{"formula": "V4MgC2Sb", "sg": "P-6m2", "xc": "GGA-PBEsol", "B0 [GPa]": 120}
{"formula": "EuLaPt₂Zn₂", "sg": "P-3m1", "xc": "r²SCAN", "magnetization M [μB/atom]": 1.20}
{"formula": "Al₂As₃Ga₂Sb", "sg": "Cmm2", "xc": "GFN1-xTB (tight binding)", "B0 [GPa]": 60}
{"formula": "Ir₅Ta", "sg": "Cmmm", "case": "biaxial ε∥ = +1.5%, (001) plane", "xc": "r²SCAN", "longest Ta bond length in the first coordination shell [angstrom]": 2.771, "out-of-plane strain ε⊥ for the (001) orientation [%]": -1.234}
{"formula": "L11 CuNi", "sg": "R-3m", "xc": "CHGNet 0.3.0 (machine-learned potential)", "V/N [Å^3/atom]": 11.2}
{"formula": "AgBiF₆Hg", "sg": "P3", "xc": "GW (G₀W₀@HSE06)", "calculated bandgap [eV]": 5.04}
{"formula": "Ca₃Cu₂Mg₂P₄", "sg": "P-3m1", "xc": "optPBE-vdW", "enthalpy of formation [eV atom⁻¹]": -0.98}
{"formula": "C₂HfSi", "sg": "Cm", "xc": "GGA-PBEsol", "remark": "doubtful", "static k value": 17.2}
{"formula": "W2Al", "sg": "I4/mmm", "xc": "HSEsol+SOC", "minimum optical phonon frequency ω_min at the Γ point (imaginary modes negative) [cm⁻¹]": 148.7}
{"formula": "Br₃Te", "sg": "Cm", "xc": "rVV10", "minimum optical phonon frequency ω_min at the Γ point (imaginary modes negative) [cm⁻¹]": 32.12}
{"formula": "S₃SnTeZr", "sg": "P3m1", "xc": "optB88-vdW", "enthalpy of formation [eV atom⁻¹]": -0.94}
{"formula": "C₂SrTi₂", "sg": "I4/mmm", "xc": "HISS", "electronic density of states near the Fermi level (within about 0.2 eV) [states/eV per atom]": 0.274}